Simulation summary

According to PBEsol + non-self-consistent spin-orbit coupling on rescaled r2SCAN geometries, an isolated 0.67 nm thick (100) slab of NbP in I4₁md (slab of 4 atomic layers, ordered O adlayer (2.6 atoms/nm²) on the top surface, 300 K, transport along [001]) (remark: not checked against measurements; functionals differ widely on its moments) has a width-normalized ballistic conductance of 1.90 G₀/nm, an area-normalized ballistic conductance of 0.221 ×10¹⁵ S/m², a conductance per unit cross section relative to bulk in the ballistic limit of 8.88, a conductivity relative to bulk at the same constant relaxation time of 6.97 and a G_bal/G_bal,clean along the same crystal direction of 0.827. According to PBEsol on rescaled r2SCAN geometries, an isolated 0.75 nm thick (101) slab of CuAl₂ in I4/mcm (12 atomic planes, both sides ending in Al 0.34 Å above the adjacent Cu plane as cut, ordered O overlayer adsorbed on the upper side at 4.3 atoms nm⁻², current in the [11̄1̄] direction at 300 K) (remark: not checked against measurements) has a width-normalized ballistic conductance of 4.60 G₀/nm, an area-normalized ballistic conductance of 0.475 ×10¹⁵ S/m², a conductance per unit cross section relative to bulk in the ballistic limit of 0.483, a conductivity relative to bulk at the same constant relaxation time of 0.318 and a G_bal/G_bal,clean along the same crystal direction of 0.712. At the PBEsol on rescaled r2SCAN geometries level, an isolated 1.17 nm thick (011̄1) slab of Ta₂N in P3̄m1 ([112̄3̄] transport at 300 K, 15 atomic layers, two Ta-terminated surfaces with an as-cut outer Ta–N interlayer distance of 0.18 Å) (remark: not checked against measurements) shows a width-normalized ballistic conductance of 8.31 G₀/nm, an area-normalized ballistic conductance of 0.553 ×10¹⁵ S/m², a conductance per unit cross section relative to bulk in the ballistic limit of 0.648 and a conductivity relative to bulk at the same constant relaxation time of 0.346. According to RPBE on rescaled r2SCAN geometries, an isolated 1.14 nm thick (001) slab of TaP in I4₁md (thickness: 8 atomic layers, termination: asymmetric (Ta on top), top-side adsorbate: ordered O at 9 atoms/nm², temperature: 300 K, transport axis: in-plane <100> with the lower conductance) (remark: not checked against measurements) has a ballistic conductance per unit width at E − EF = -0.2 eV of 5.83 G₀/nm, a ballistic conductance per unit width at E − EF = -0.1 eV of 4.98 G₀/nm, a ballistic conductance per unit width at E − EF = +0.1 eV of 3.66 G₀/nm and a ballistic conductance per unit width at E − EF = +0.2 eV of 3.48 G₀/nm. According to PBEsol + non-self-consistent spin-orbit coupling on rescaled r2SCAN geometries, an isolated 3.11 nm thick (111) slab of Ir in Fm3̄m (slab of 14 atomic layers, ordered N adlayer (7.8 atoms/nm²) on the top surface, 300 K, transport along [101̄]) (remark: not checked against measurements) has a width-normalized ballistic conductance of 54.3 G₀/nm, an area-normalized ballistic conductance of 1.36 ×10¹⁵ S/m², a conductance per unit cross section relative to bulk in the ballistic limit of 0.700, a conductivity relative to bulk at the same constant relaxation time of 0.505 and a G_bal/G_bal,clean along the same crystal direction of 0.802. At the PBEsol + non-self-consistent spin-orbit coupling on rescaled r2SCAN geometries level, a free-standing 0.78 nm thick (10-11) film of TaSi2 in P6222 (20 atomic layers, both faces Si-terminated and cut 0.67 Å above the next Si layer, 300 K, current along [1-210]) (remark: not checked against measurements) shows a ballistic conductance per unit width at E − EF = -0.2 eV of 2.70 G₀/nm, a ballistic conductance per unit width at E − EF = -0.1 eV of 2.19 G₀/nm, a ballistic conductance per unit width at E − EF = +0.1 eV of 1.49 G₀/nm and a ballistic conductance per unit width at E − EF = +0.2 eV of 1.82 G₀/nm. According to PBEsol on rescaled r2SCAN geometries, an isolated 0.65 nm thick (112̄0) slab of MoP in P6̄m2 (slab of 4 atomic layers, ordered Cl adlayer (5.6 atoms/nm²) on the top surface, 300 K, transport along [0001]) (remark: not checked against measurements; functionals differ widely on its moments; the adsorbed atoms are so close that they probably repel and overlap) has a width-normalized ballistic conductance of 5.06 G₀/nm, an area-normalized ballistic conductance of 0.610 ×10¹⁵ S/m², a conductance per unit cross section relative to bulk in the ballistic limit of 0.804, a conductivity relative to bulk at the same constant relaxation time of 0.358 and a G_bal/G_bal,clean along the same crystal direction of 0.898. According to RPBE on rescaled r2SCAN geometries, an isolated 1.12 nm thick (110) slab of W in Im3̄m (slab of 5 atomic layers, ordered H adlayer (7 atoms/nm²) on the top surface, 300 K, transport along [001]) (remark: not checked against measurements) has a width-normalized ballistic conductance of 15.2 G₀/nm, an area-normalized ballistic conductance of 1.04 ×10¹⁵ S/m², a conductance per unit cross section relative to bulk in the ballistic limit of 1.16, a conductivity relative to bulk at the same constant relaxation time of 0.818 and a G_bal/G_bal,clean along the same crystal direction of 0.869.